First-principles data

monoclinic (P21/c) Hf0.5Zr0.5O2 with Tm on 18.8% of the cation sites and compensating vacancies on 4.69% of the O sites, stress-free, one quasi-random Hf13Zr13Tm6O61 cell; r2SCAN+rVV10; effective coordination number of Tm 6.5; mean bond length of Tm 2.256 Å; effective coordination number of Hf 6.6; mean bond length of Hf 2.124 Å; effective coordination number of Zr 6.2; mean bond length of Zr 2.121 Å
thulium-doped ZrO2 in the polar Pca2_1 phase, Tm on 12.5% of cation sites with compensating V_O on 3.12% of O sites, stress-free, Zr28Tm4O62 SQS supercell, one configuration; r2SCAN+rVV10; effective coordination number of Tm 6.7; mean bond length of Tm 2.262 Å; effective coordination number of Zr 6.5; mean bond length of Zr 2.139 Å; effective coordination number of O 3.4; mean bond length of O 2.151 Å